Computed values

According to DFT-r2SCAN, selenium on the bismuth site (Se_Bi) in intermetallic RbMgBi (#129) (1 in 8) has a substitution energy E_sub of -0.55 eV. At the DFT-r2SCAN level, phosphorus on the oxygen site (P_O) (4-fold site) in calcium orthostannate (#55) (1 in 16) shows a substitution energy E_sub of 6.27 eV. According to SevenNet-0 (machine-learned potential), Mo substituting for Mn in MnAu2 (Pnma) (1 in 8) has a substitution energy E_sub of 1.03 eV. According to DFT-HSE06, mercury on the gallium site (Hg_Ga) (site 3 of 3) in InGa5Sb6 (indium gallium antimonide) (#115) (1 in 10) (remark: doubtful: it includes the strain energy of another functional's geometry) has a substitution energy E_sub of 1.07 eV. At the DFT-HSE06 level, copper on the ruthenium site (Cu_Ru) in V5RuGe2 (vanadium ruthenium germanide) (#115) (1 in 4) shows a substitution energy E_sub of 2.48 eV. According to DFT-r2SCAN, molybdenum on the niobium site (Mo_Nb) in TaNb2C2 (tantalum niobium carbide) (#166) (1 in 14) has a substitution energy E_sub of 0.95 eV. At the DFT-PBEsol level, zinc on the cobalt site (Zn_Co) in cobalt distannide (#140) (1 in 8) shows a substitution energy E_sub of 0.74 eV. According to DFT (LDA), I substituting for S in TiS (P-6m2) (1 in 27) (remark: doubtful: it includes the strain energy of another functional's geometry) has a substitution energy E_sub of 3.58 eV. According to DFT-r2SCAN, H substituting for O (next to 2 Cu) in Ba2CuO3 (Immm) (1 in 15) has a substitution energy E_sub of 2.67 eV. According to PET-OMAD-S (machine-learned potential), phosphorus on the arsenic site (P_As) in Ba2Pt6GeAs (#166) (1 in 4) has a substitution energy E_sub of -1.01 eV. According to MACE-MPA-0 (machine-learned potential), sulfur on the oxygen site (S_O) (site 3 of 3) in BaI2O6 (#15) (1 in 24) has a substitution energy E_sub of 2.75 eV. At the r2SCAN+rVV10 level, gold on the aluminum site (Au_Al) in silver aluminate (#194) (1 in 8) shows a substitution energy E_sub of 10.46 eV. At the DFT-PBEsol level, selenium on the oxygen site (Se_O) (next to 2 Ir) in yttrium iridate (#227) (1 in 28) shows a substitution energy E_sub of 4.57 eV. At the DFT-r2SCAN level, nitrogen on the sulfur site (N_S) (next to 3 Cu and 1 Ge) in copper germanium sulfide (#44) (1 in 15) shows a substitution energy E_sub of 1.90 eV. According to WC, strontium on the lanthanum site (Sr_La) (next to 8 Ge and 4 Pt) in La2PtGe3 (lanthanum platinum germanide) (#25) (1 in 8) (remark: doubtful: it includes the strain energy of another functional's geometry) has a substitution energy E_sub of 0.53 eV. According to PBEsol+D3(BJ), tin on the indium site (Sn_In) (site 3 of 5) in In5Ga2P7 (indium gallium phosphide) (#1) (1 in 10) (remark: doubtful: it includes the strain energy of another functional's geometry) has a substitution energy E_sub of 1.04 eV.